InB₂N₃ in Cm
functional: PBE+D3(BJ)
average nearest-neighbor distance at the 3-coordinate In site: 2.188 Å

Mg2In2O5 in C2/m
functional: PBE
average nearest-neighbor distance at the 3-coordinate In site: 2.177 Å